Calculated properties

r²SCAN on r²SCAN+rVV10 geometries predicts that a surface Mo atom (bonded to 10 Mo, and to Cl and Hf of the adsorbate; 0.1 Å above the adsorbate-free surface's top heavy atom; one of 4 alike) beside intact adsorbed HfCl4 on bare (110)-oriented molybdenum surface (at a coverage of 0.89/nm²) has a Bader charge of Mo (ground state) of 0.07 e, a Bader charge of Mo (with the core hole, counting its charge) of -0.37 e and a range of the initial-state Mo 3d5/2 shifts over the like atoms (highest less lowest) of 0.33 eV.

r²SCAN + Landauer transport predicts that Al at the Σ27 (115)[1-10] symmetric tilt grain boundary in fcc Cu (taking the place of copper atoms, 3.01 solute atoms per square nanometre) (remark: this method missed its lab check on pure metals' clean boundaries; may depend on the cell's size; may not be converged; the boundary changed form in its last relaxation) has a specific resistance added to the clean boundary's of 0.069 fΩ m², a specific resistance of 0.190 fΩ m², a mean electron reflection probability of 17.7 % and a Landauer conductance per area of 0.9295 ×10¹⁵ S/m².

rev-vdW-DF2//r²SCAN+rVV10 gives the removal of one surface atom as MoF6(g) on monolayer MoS2, after replacing 8.6 S per nm² by F (1.40 nm² cell) (remark: not checked against measurements; a rebuilt layer, which a real surface needn't reach; an upper bound; its electronic state is in doubt) a removal energy (at the easiest site found, with any ligands taken from the surface) of 11.13 eV.

HSE06 on r²SCAN+rVV10 geometries predicts that a free-standing (001) film of 2 cation layers cut from polar orthorhombic (Pca21) ZrO2 (polar axis c, with 1 × (F⁻ added on the positive face and O replaced by F on the negative face) per 27 Å² cell, faces named by its polarization as cut) (remark: not checked against measurements; the film left that phase as it relaxed, and what it became depends on the search; rough, as the bare film leaves this phase) has an energy change from the bare film (per pair of charges put on the faces, taking up HF and giving off H2O, negative if favorable) of -1.558 eV.